Calculated properties

Ta2WPtSi3Ge (space group Pm, #6); DFT (PBE); N(E) within ~0.4 eV of EF 0.577 states/eV per atom
GeCSi6 (space group Pm, #6); DFT (r2SCAN); N(E) within ~0.4 eV of EF 0.073 states/eV per atom
ZrNi4As2 (space group P4_2/mnm, #136), aluminum at the nickel position, 6.25% Al doping; DFT (PBEsol); N(E) within ~0.4 eV of EF 0.654 states/eV per atom
Heusler LiPd2Ge (space group Fm-3m); DFT (r2SCAN); N(E) within ~0.4 eV of EF 0.416 states/eV per atom
Hf2ZrTi2N5 (space group C2/m, #12), neutral antisite hafnium on the titanium sublattice, simulation box of 30 atoms; AM05; N(E) within ~0.4 eV of EF 0.372 states/eV per atom
ScAg2 (space group I4/mmm), Hf substituting for Sc, 20% Hf; DFT (PBE); N(E) within ~0.4 eV of EF 0.424 states/eV per atom
YTh3 (space group Pm-3m, #221); DFT (PBEsol); N(E) within ~0.4 eV of EF 1.516 states/eV per atom; isotropic shear modulus μ (Hill approximation) 36.94 GPa; polycrystalline Young's modulus (Hill) 90.96 GPa; highest Γ-point phonon frequency of the simulation cell 137.8 cm-1; speed of sound (longitudinal, polycrystalline) 3.144 km s⁻¹
MoW3Te8 (space group Pm, #6), neutral tungsten vacancy defect (site 1 of 3), simulation box of 24 atoms; optB88-vdW; N(E) within ~0.4 eV of EF 0.462 states/eV per atom